{"formula": "O vacancy with added F near the interface of amorphous Al2O3 on β-Ga2O3(-201)", "case": "1.0 Å into the amorphous Al2O3 from interface 2", "xc": "HSE06", "remark": "one site in one model; a lower structure may be missing; not checked against measurements", "binding energy (positive if bound) relative to interstitial F 5.2 Å into the amorphous Al2O3 (Fermi level at the VBM of β-Ga2O3) [eV]": 2.82, "binding energy (positive if bound) relative to interstitial F 5.2 Å into the amorphous Al2O3 (Fermi level at mid-gap of β-Ga2O3) [eV]": 2.82, "binding energy (positive if bound) relative to interstitial F 5.2 Å into the amorphous Al2O3 (Fermi level at the CBM of β-Ga2O3) [eV]": 2.82}